Computed values

V<sub>3</sub>Cr<sub>4</sub> in R3m, (11-20) surface plane, film thickness 6.1 Å | DFT (PBEsol) | density of electronic states g(E) within roughly 0.2 eV on either side of the Fermi level: 1.297 states/eV per atom
BaPd<sub>4</sub>B in Pnma, (001) surface plane, film thickness 17.9 Å | r2SCAN+SOC (remark: doubtful: it includes the strain energy of another functional's geometry) | surface energy: 0.99 J/m²
CaCu2O3 in Pmmn, La substituting for Ca, 1 in 8 | hybrid DFT (HSE06) (remark: doubtful: it includes the strain energy of another functional's geometry) | substitution energy E<sub>sub</sub>: -1.73 eV
CsCl-type PdCu, substitutional zirconium impurity at the palladium site, 1/16 substitution | MACE-MPA-0 (machine-learned potential) | substitution energy E<sub>sub</sub>: -1.26 eV